formula	space group	functional	result	experimental value
BaCaZr₂O₆	P4/mmm, no. 123	DFT (PBEsol)	theoretical density 5.311 g/cm³; average nearest-neighbour interatomic distance 2.242 Å; a 5.866 Å; cell length c 4.142 Å; average of the 6 shortest interatomic distances from the Zr site 2.073 Å	-
HfTiO4	P4/mmm	DFT (PBEsol)	theoretical density 8.144 g/cm³; average nearest-neighbour interatomic distance 2.112 Å; a 3.472 Å; cell length c 4.910 Å; average of the 8 shortest interatomic distances from the Ti site 2.105 Å	HfTiO4 (Pbcn): density 7.21 g/cm³
Cd₂WC₂	Imm2, no. 44	DFT (PBEsol)	theoretical density 7.898 g/cm³; average nearest-neighbour interatomic distance 2.149 Å; a 3.051 Å; lattice constant b 8.276 Å; cell length c 7.205 Å; average of the 4 shortest interatomic distances from the W site 2.068 Å	-
CdZnO₂	R3m, no. 160	r2SCAN meta-GGA	theoretical density 6.271 g/cm³; average nearest-neighbour interatomic distance 2.015 Å; a 3.363 Å; cell length c 17.01 Å; average of the 4 shortest interatomic distances from the Cd site 2.168 Å	-
zinc oxide	P6₃mc, no. 186	r2SCAN meta-GGA	theoretical density 5.686 g/cm³; average nearest-neighbour interatomic distance 1.975 Å; a 3.234 Å; cell length c 10.49 Å; average of the 4 shortest interatomic distances from the O site 1.976 Å	ZnO (zincite, P63mc): density 5.606 g/cm³
Ni₂H	R-3m, no. 166	DFT (PBE)	theoretical density 8.260 g/cm³; average nearest-neighbour interatomic distance 1.831 Å; a 2.561 Å; cell length c 12.57 Å; average first-shell bond length around the Ni site 1.831 Å	-
lead chloride	P4₂/mnm, no. 136	r2SCAN meta-GGA	theoretical density 4.583 g/cm³; average nearest-neighbour interatomic distance 2.889 Å; a 6.745 Å; cell length c 4.429 Å; average of the 6 shortest interatomic distances from the Pb site 2.900 Å	PbCl2 (Pnma): density 5.85 g/cm³ (293 K)
Cs₄WSO₆	P3, no. 143	DFT-LDA	theoretical density 4.885 g/cm³; average nearest-neighbour interatomic distance 2.108 Å; a 6.478 Å; cell length c 7.891 Å; average of the 3 shortest interatomic distances from the S site 1.537 Å	-
La₃Al	Pm-3m, no. 221	DFT (PBEsol)	theoretical density 6.308 g/cm³; average nearest-neighbour interatomic distance 3.457 Å; a 4.888 Å; average of the 12 shortest interatomic distances from the Al site 3.457 Å	density 5.576 g/cm³ (cubic, X-ray density), a = 5.093 Å (Cu3Au type)
Ga2AsCl	P-6m2	rev-vdW-DF2	theoretical density 3.385 g/cm³; average nearest-neighbour interatomic distance 2.548 Å; a 3.998 Å; cell length c 17.71 Å; average of the 3 shortest interatomic distances from the As site 2.398 Å	-
KMnSe₂	C2/c, no. 15	DFT (PBEsol)	theoretical density 3.949 g/cm³; average nearest-neighbour interatomic distance 2.593 Å; a 7.502 Å; lattice constant b 10.88 Å; cell length c 5.592 Å; conventional unit cell angle β 111.8 deg	-
MoVP₂Br₂	P-6m2, no. 187	r2SCAN+rVV10	theoretical density 4.746 g/cm³; average nearest-neighbour interatomic distance 2.484 Å; a 3.485 Å; cell length c 12.26 Å; average of the 3 shortest interatomic distances from the Br site 2.690 Å	-